DFT results

(BF3)(PF3) (P212121), (121) facet by r2SCAN+rVV10 => surface energy σ 0.09 J/m2
FePtSb6 (Pn-3), (110) facet, no spin by r2SCAN meta-GGA (remark: may be polar) => surface energy σ 0.98 J/m2